formula  space group  system  theory  remark  magnetic moment per atom [Bohr magnetons per atom]  expt.
rhombohedral Gd1 Rb1 S2  No. 166  -  HSE06 hybrid DFT  -  1.75  -
tetragonal Cr1 Rh4  No. 87  -  DFT (PBEsol)  -  0.26  -
trigonal S4 Se2 V3  No. 156  on the lattice of Sn3S4Se2  r²SCAN+D3(BJ)  -  0.37  -
trigonal ordered VTe1.75Se0.25  No. 156  -  HSEsol  -  0.46  -
tetragonal Br5 Cl1 Na2 Ru1  No. 107  -  DFT (PBEsol)  -  0.22  -
monoclinic Fe5 Ga1  No. 12  +1.6% uniaxial strain along [010]  r2SCAN meta-GGA  -  2.10  -
cubic Al1 Co1 Ir1 Nb1  No. 216  -  DFT-LDA  doubtful: the smearing may have much effect on the result  0.40  -
orthorhombic C1 Cr1 N2 Nb2  No. 71  -  DFT (PBEsol)  -  0.00  -
cubic Al1 Co2 Fe1  No. 225  -2% biaxial strain in the (001) plane  HSE06 hybrid DFT  -  1.25  unstrained Al1 Co2 Fe1 (Heusler, Fm-3m): saturation moment per atom = 1.3 μB (polycrystal, 4.2 K, SQUID magnetometry)
Ni2TaPO7  Cm  -  DFT (PBEsol)  not the ground state  0.36  -
tetragonal Fe4 Pt5  No. 139  -  HSE06 hybrid DFT  -  1.79  -
rhombohedral Br6 Cu2 Mo1  No. 148  +1.2% biaxial strain in the (0001) plane  optB86b-vdW  -  0.22  -
tetragonal Cu2 Mn1 S4 Sb1  No. 121  -  DFT-LDA  -  0.51  -
LaMnSi  P4/nmm  on the lattice of LaMnGe  r2SCAN meta-GGA  doubtful: it relaxed to a cell whose proportions differ from the given one's by over 8%  1.27  unstrained LaMnSi (PbFCl type, P4/nmm): saturation moment per atom = 0.08 μB
rhombohedral Co3 Pt2  No. 166  -  r2SCAN meta-GGA  -  1.27  -
monoclinic Ni2 O7 P1 V1  No. 8  -  OFR2  -  0.36  -